β-Si$_3$N$_4$(0001) with a mixed termination of 6.0 NH$_2$ nm⁻² and 6.0 NH nm⁻², etch step (*N)2(*NH)SiBr + HF(g) + H2O(g) → (*N)2(*NH)SiF + HBr(g) + H2O(g) (HF replacing Br, with H2O as the proton's relay), cell area 1.50 nm²; HSE06-D3(BJ)//r2SCAN+rVV10 with a CCSD(T) cluster correction (remark: not checked against measurements); total adsorption energy of the two co-adsorbed reactants (negative for exothermic adsorption) -1.05 eV; relative energy of the separated products (separated reactants = 0) -0.50 eV; reaction energy before product desorption (relative to isolated reactants) -1.16 eV; total desorption energy of the two gaseous products 0.66 eV
amorphous SiO2 with 4.1 OH per nm², etch step (*O)2SiF(OH) + HF(g) + HF(g) → (*O)SiF2(OH) + *OH + HF(g) (HF breaking the Si-O back bond, with a second HF as the proton's relay), at a site where one Si atom starts bonded to F at 1.59, O at 1.59, O at 1.61, O at 1.63 Å, 1.45 nm² cell; r2SCAN+rVV10 (remark: not checked against measurements; one patch of a glass that a learned potential made; one site of one small amorphous model; the reference surface relaxed to a lower form; the surface is metastable, as it has a lower form); total adsorption energy of both molecules before reaction, negative if bound -1.26 eV; ΔE$_r$ from isolated reactants to desorbed products -0.35 eV; energy of reaction at the most favorable site found, from isolated reactants to desorbed products -0.73 eV; ΔE from separated reactants to adsorbed products, prior to desorption -1.08 eV